Computed values

[HSE] •N≡Ga3 dangling bond with an added F, near the interface of HfO2 on GaN(0001), 1.2 Å from the HfO2/N-face GaN(000-1) interface (interface 2), on the GaN side (remark: one site in one model; the passivant doesn't stay bonded at the defect; the defect moves or rebonds away from this site): spin-only total magnetic moment of the supercell, charge state -1 = 1 Bohr magnetons, shortest bond length of the F atom, to Hf, charge state -1 = 2.071 angstrom, IAO charge of the F atom, charge state -1 = -0.46 e, highest Hirshfeld atomic spin density, on N, q = -1 = 0.74 Bohr magnetons
[RPBE-D3(0) on r2SCAN+rVV10 geometries] one Se atom on free-standing monolayer h-BN with a four-atom hole (one N and its three neighbours), where it lands (remark: bonds of the sheet break open): total magnetization = 0.00 Bohr magnetons, largest absolute site moment pointing against the main moment, in its PAW sphere = 0.35 Bohr magnetons, largest on-site moment in the PAW sphere, magnitude = 0.46 Bohr magnetons
[r2SCAN+rVV10] single B atom interacting with a perfect free-standing monolayer of 1H-MoS2, at the point of landing (remark: bonds of the sheet break open): total magnetization = 1 Bohr magnetons
[HSE] nitrogen vacancy near the a-Al2O3/a-Si3N4 interface, 3-coordinated site (all Si) in amorphous Si3N4, 1.8 Å away from interface 2 (remark: one site in one model): spin-only total magnetic moment of the supercell, charge state 0 = 1 Bohr magnetons, R_min(Si-Si) across the vacancy (charge 0) = 2.34 angstrom, highest Hirshfeld atomic spin density, on Si, q = 0 = 0.32 Bohr magnetons
[r2SCAN+rVV10] one Ar atom on suspended single-layer 1H-MoSe2 with one upper-face Se replaced by O, physisorbed above the sheet, at its energy minimum: total magnetization = 0.00 Bohr magnetons
[HSE] V_N–F pair near the Si3N4/GaN heterointerface on the polar faces, interface 1, GaN (0001) (Ga face)/amorphous Si3N4, d = 1.5 Å into the Si3N4 (remark: one site in one model): spin-only total magnetic moment of the supercell, charge state 0 = 0.00 Bohr magnetons, shortest bond length of the F atom, to Si, charge state 0 = 1.843 angstrom, IAO charge of the F atom, charge state 0 = -0.48 e
[HSE] N substituting for the Si atom at a dangling-bond site (three Si back bonds) near the SiO2/Si(001) interface, at a depth of 0.8 Å in the Si from interface 2 (remark: one site in one model): spin-only total magnetic moment of the supercell, charge state -1 = 1 Bohr magnetons, shortest bond length of the N atom, to Si, charge state -1 = 1.658 angstrom, IAO charge of the N atom, charge state -1 = -1.09 e, highest Hirshfeld atomic spin density, on Si, q = -1 = 0.54 Bohr magnetons
[HSE06-D3(BJ) on r2SCAN+rVV10 geometries] system of one Cl atom and an unsupported 1H-WSe2 monolayer with one vacant Se site in its upper face, at the transition state for permeation (remark: bonds of the sheet break open): total magnetization = 1 Bohr magnetons, computed band gap at Γ for a periodic sheet of 80 atoms = 0.91 eV
[HSE] Ga-site Sn with added H close to the a-Al2O3/a-InGaZnO4 interface, 2.5 Å deep in a-InGaZnO4, measured from interface 2 (remark: one site in one model): spin-only total magnetic moment of the supercell, charge state +1 = 1 Bohr magnetons, highest Hirshfeld atomic spin density, on Sn, q = +1 = 0.41 Bohr magnetons
[HSE] interstitial O near the interface of Al2SiO5 on GaN(0001), 1.3 Å into the amorphous Al2SiO5 from interface 2, the N face, (000-1), of GaN against Al2SiO5, bonded to 2 Al + 1 Si at charge +2, bonded to 3 Al at charge -2 (remark: one site in one model; its depth differs with its charge): spin-only total magnetic moment of the supercell, charge state -1 = 1 Bohr magnetons, shortest bond length of the O atom, to Al, charge state -1 = 1.818 angstrom, IAO charge of the O atom, charge state -1 = -0.54 e, highest Hirshfeld atomic spin density, on O, q = -1 = 0.71 Bohr magnetons
[HSE] O-deficient site (V_O) with added N close to the a-SiO2/a-InGaZnO4 interface, 3.1 Å deep in a-InGaZnO4, measured from interface 2 (remark: one site in one model): spin-only total magnetic moment of the supercell, charge state +1 = 0.00 Bohr magnetons, shortest bond length of the N atom, to O, charge state +1 = 1.528 angstrom, IAO charge of the N atom, charge state +1 = -0.74 e
[HSE] V_N + 2H defect close to the Al2O3/GaN(0001) interface, 1.5 Å from the Al2O3/Ga-face GaN(0001) interface (interface 1), on the GaN side (remark: one site in one model): spin-only total magnetic moment of the supercell, charge state +1 = 0.00 Bohr magnetons
[HSE] an O vacancy near the interface of Al2O3 on Ge(001), 6.0 Å into the amorphous Al2O3 from interface 1, the upper (001) face of Ge against Al2O3, at a site bonded to 3 Al (remark: one site in one model): spin-only total magnetic moment of the supercell, charge state +2 = 0.00 Bohr magnetons, R_min(Al-Al) across the vacancy (charge +2) = 4.06 angstrom
[HSE] an N dangling bond (backed by two Si) with added F near the interface of Si3N4 on Si(001), 4.4 Å into the amorphous Si3N4 from interface 1 (remark: one site in one model): spin-only total magnetic moment of the supercell, charge state 0 = 0.00 Bohr magnetons, shortest bond length of the F atom, to N, charge state 0 = 1.426 angstrom, IAO charge of the F atom, charge state 0 = -0.24 e
[HSE] interstitial H close to the interface of HfO2 on the In-terminated (001) surface of InP, 1.3 Å into the InP from interface 2, the lower cation-terminated (001) face of InP against HfO2, bonded to 1 O at charge +1, bonded to 1 Hf + 1 In at charge -1 (remark: one site in one model; its depth differs with its charge): spin-only total magnetic moment of the supercell, charge state +1 = 0.00 Bohr magnetons, shortest bond length of the H atom, to O, charge state +1 = 0.970 angstrom, IAO charge of the H atom, charge state +1 = 0.38 e
[HSE06-D3(BJ) on r2SCAN+rVV10 geometries] one N atom on free-standing monolayer h-BN with a six-atom pore (one ring) whose 6 edge atoms are each terminated by one H, at the transition state for permeation (remark: changing places with one of the sheet's atoms may be far easier): total magnetization = 3 Bohr magnetons, computed band gap at Γ for a periodic sheet of 72 atoms = 3.19 eV
[HSE06+D3(BJ)] O dangling bond (backed by three Hf) with Cl in place of the O near the interface of amorphous HfO2 on monolayer MoS2, 2.0 Å deep in a-HfO2, measured from interface 1 (remark: one site in one model): spin-only total magnetic moment of the supercell, charge state 0 = 0.00 Bohr magnetons, shortest bond length of the Cl atom, to Hf, charge state 0 = 2.668 angstrom, IAO charge of the Cl atom, charge state 0 = -0.36 e
[HSE] V_O defect in the interface region of HfSiO4 on Si(001), in amorphous HfSiO4, 7.1 Å from interface 1 (HfSiO4 on the top Si(001) surface), site bonded to 2 Hf and 1 Si (remark: one site in one model): spin-only total magnetic moment of the supercell, charge state 0 = 0.00 Bohr magnetons, shortest distance between neighbouring atoms across the vacancy, Si-Hf, charge state 0 = 2.90 angstrom
[HSE] substitutional Ta on the Hf site adjacent to a S vacancy in freestanding single-layer 1T-HfS2 (remark: such sites, shapes and spins missed their lab check): total spin magnetization for charge state +2 = 1 Bohr magnetons, d(Ta–S) to the nearest neighbour at q = +2 = 2.31 angstrom, Bader charge of the Ta atom in charge state +2 = 2.03 e, total spin magnetization for charge state +1 = 2 Bohr magnetons, d(Ta–S) to the nearest neighbour at q = +1 = 2.31 angstrom, Bader charge of the Ta atom in charge state +1 = 1.86 e
[r2SCAN+rVV10] one C atom on free-standing graphene with a divacancy rebuilt as three pentagons and three heptagons, where it lands (remark: bonds of the sheet break open; the spin state depends on the k-mesh): total magnetization = 0.99 Bohr magnetons
[HSE] unsaturated bond on a Ge atom bonded to three other Ge atoms, close to the interface of GeO2 on Ge(110), at a depth of 0.9 Å in the Ge from interface 1 (remark: one site in one model): spin-only total magnetic moment of the supercell, charge state +1 = 0.00 Bohr magnetons, nearest-neighbor distance of the Ge atom, to Ge, charge state +1 = 2.410 angstrom, IAO charge of the Ge atom, charge state +1 = 0.20 e
[HSE] oxygen vacancy near the a-La2O3/a-SiO2 interface, 0.5 Å from interface 1 in a-La2O3, coordinated by 2 La and 1 Si (remark: one site in one model): spin-only total magnetic moment of the supercell, charge state +1 = 1 Bohr magnetons, shortest distance between neighbouring atoms across the vacancy, Si-La, charge state +1 = 3.54 angstrom, highest Hirshfeld atomic spin density, on Si, q = +1 = 0.38 Bohr magnetons
[HSE] an O vacancy near the interface of orthorhombic HfO2(100) on amorphous Al2O3, 0.8 Å into the orthorhombic HfO2 from interface 1, at a site bonded to 1 Al + 2 Hf (remark: one site in one model): spin-only total magnetic moment of the supercell, charge state +1 = 1 Bohr magnetons, shortest distance between neighbouring atoms across the vacancy, Al-Hf, charge state +1 = 3.09 angstrom, highest Hirshfeld atomic spin density, on Hf, q = +1 = 0.25 Bohr magnetons
[HSE] an N dangling bond (backed by two Al and one Ga) with S in place of the N near the interface of SiO2 on the polar faces of Al0.25Ga0.75N, 1.0 Å into the Al0.25Ga0.75N from interface 2, the N face, (000-1), of Al0.25Ga0.75N against SiO2 (remark: one site in one model; the defect moves or rebonds away from this site): spin-only total magnetic moment of the supercell, charge state +2 = 0.00 Bohr magnetons, shortest bond length of the S atom, to O, charge state +2 = 1.676 angstrom, IAO charge of the S atom, charge state +2 = 0.36 e